First-principles data

1. rhombohedral bismuth iron oxide (R3c), +3.6% (0001) biaxial strain: GGA-PBEsol largest spin moment on one atom 3.653 μB, mean in-plane stress, positive in tension 10.05 GPa; vs experiment: unstrained BiFeO3 (perovskite, R3c): ordered moment 3.7 μB (for Fe, neutron diffraction)
2. Na2MnZnSb2 (P-4m2), +2% biaxial strain in the (001) plane: GGA-PBE largest spin moment on one atom 3.838 μB, energy relative to the unstrained cell 3.566 meV/atom, mean in-plane stress, positive in tension 1.166 GPa
3. MnSb2F12, 2D form, uniaxially strained in-plane by +0.75%, normal to a shortest lattice vector: r²SCAN+rVV10 largest spin moment on one atom 4.256 μB
4. V7BiO12 (Cm): r²SCAN largest spin moment on one atom 2.080 μB